Computed values

HSE predicts that interstitial hydrogen in a monoclinic HfO2(010) stack between Mo(110) electrodes (7.6 Å from the electrode's outer plane at interface 1, in the monoclinic HfO2, 9.4×10¹³ per cm²) (remark: one site in one model) has a charge state at the electrode's Fermi level of -1 e, a number of Bader electrons that the electrode gains from the defect of -0.26, a length of the H atom's shortest bond, to Hf of 1.950 Å and a Bader charge of the H atom of -0.52 e.

LAK predicts that Cl at the O site in amorphous HfO2 and amorphous SiO2 between TiN(001) electrodes with 1.7 additional O per nm² (11.3 Å from the electrode's outer plane at interface 1 (with the amorphous HfO2) and 0.9 Å from the boundary between the oxides, in the amorphous HfO2, at a site bonded to 3 Hf, 8.6×10¹³ per cm²) (remark: one site in one model) has a charge state at the electrode's Fermi level of 1 e, a number of Bader electrons that the electrode gains from the defect of 0.44 and a Bader charge of the Cl atom of -0.75 e.